Calculated properties

HF etching of the In-O bond of the In(OH)₂(H₂O)-OGa(OH)₂(H₂O) cluster (model of an In, Ga, Zn or Sn oxide, e.g. IGZO or ITO) in water, extra explicit waters: 3, etchant: 1 M, path: new group binds to the metal first by LC-ωPBE-D3(BJ)/SMD//B3LYP-D4 (remark: this method missed its lab check; includes the metal's uptake of water; the metal may hold too few waters; forms with a further bridge, which can be much lower, were left out) -> free energy of the product complex with respect to the isolated reactants at 25 °C -59.7 kJ/mol